First-principles data

Q: What does HSE06 on r²SCAN geometries give for the (0001) I2 intrinsic stacking fault in ZnO [P63mc, no. 186] (image separation of 47 Å)?
A: The computed band gap without the fault is 2.544 eV.

Q: What does r²SCAN give for the (11-20) prismatic stacking fault in InP [P63mc, no. 186] (translation 1/2[1-101], fault repeat distance of 29 Å) (remark: not checked against measurements)?
A: The computed band gap without the fault is 1.100 eV.

Q: What does HSE06 on r²SCAN geometries give for the inclusion of four hexagonally stacked layers on (111) in InSb [F-43m] (both faces together, repeated every 61 Å) (remark: not checked against measurements; the cell has little or no gap)?
A: The computed band gap without the fault is 0.251 eV.

Task: estimate the r²SCAN result for the (111) coherent twin boundary in GaSb [F-43m, no. 216] (twinned by rotation, not reflection, both in-plane axes shortened by 2%, boundary recurring every 36 Å) (remark: not checked against measurements).
Answer: computed band gap without the fault 0.543 eV

Q: What does HSE06 on r²SCAN geometries give for the coherent twin boundary on (111) in InAs [F-43m] (a rotation twin, under 2% compressive biaxial strain in the plane, repeated every 36 Å) (remark: not checked against measurements)?
A: The computed band gap without the fault is 0.423 eV.

Q: What does TASK on r²SCAN geometries give for the (0001) I2 intrinsic stacking fault in CdSe [P63mc, no. 186] (image separation of 50 Å) (remark: not checked against measurements)?
A: The computed band gap without the fault is 2.112 eV.

Q: What does TASK on r²SCAN geometries give for the I1-type BSF on (0001) in CdS [P63mc, no. 186] (ε∥ = +2% (biaxial, in-plane, tension positive), repeat distance 50 Å) (remark: not checked against measurements)?
A: The computed band gap without the fault is 2.704 eV.

Q: What does HSE06 on r²SCAN geometries give for the ISF lying in the (111) plane of GaAs [F-43m, no. 216] (stretched by 3% perpendicular to the plane, with the work term for that constant stress included, periodic images 47 Å apart) (remark: not checked against measurements)?
A: The computed band gap without the fault is 1.011 eV.

Task: estimate the HSE06 on r²SCAN geometries result for the ISF lying in the (111) plane of ZnS [F-43m, no. 216] (image separation of 44 Å).
Answer: computed band gap without the fault 3.376 eV

Task: estimate the TASK on r²SCAN geometries result for the ISF lying in the (111) plane of ZnSe [F-43m, no. 216] (3% out-of-plane compression, with work against the resulting constant stress counted in the energy, periodic array with 44 Å spacing) (remark: not checked against measurements).
Answer: computed band gap without the fault 2.923 eV

Task: estimate the r²SCAN result for the anti-phase boundary on the (110) plane in ZnTe [F-43m, no. 216] (one fault every 30 Å, translated parallel to the plane from the ideal position, compressed 3% perpendicular to it at constant stress, mechanical work included) (remark: not checked against measurements).
Answer: computed band gap without the fault 1.799 eV

Task: estimate the TASK on r²SCAN geometries result for the IDB* inversion domain boundary on (10-10) in AlN [P63mc, no. 186] (3% out-of-plane compression, with work against the resulting constant stress counted in the energy, periodic array with 28 Å spacing) (remark: not checked against measurements).
Answer: computed band gap without the fault 6.245 eV

Task: estimate the HSE06 on r²SCAN geometries result for the twin lamella three spacings thick on (111) in AlAs [F-43m] (both faces together, repeated every 59 Å) (remark: not checked against measurements).
Answer: computed band gap without the fault 2.088 eV

Task: estimate the HSE06 on r²SCAN geometries result for the (111) coherent twin boundary in Si [Fd-3m, no. 227] (ε∥ = +2% (biaxial, in-plane, tension positive), repeat distance 34 Å) (remark: not checked against measurements).
Answer: computed band gap without the fault 1.021 eV

Q: What does r²SCAN give for the (111) coherent twin boundary in SiC [F-43m, no. 216] (rotation twin, 2% biaxial tensile strain in the plane, repeat distance 35 Å) (remark: not checked against measurements)?
A: The computed band gap without the fault is 1.601 eV.

Q: What does r²SCAN give for the four-layer cubic inclusion on (0001) in InN [P63mc, no. 186] (both boundaries taken together, periodic images 57 Å apart) (remark: not checked against measurements)?
A: The computed band gap without the fault is 0.08 eV.